Calculated properties

r2SCAN run on bcc iron Σ17(530)[001] symmetrical tilt grain boundary (remark: r2SCAN probably overstates its magnetism) finished: shortest Fe-Fe distance = 2.37 Å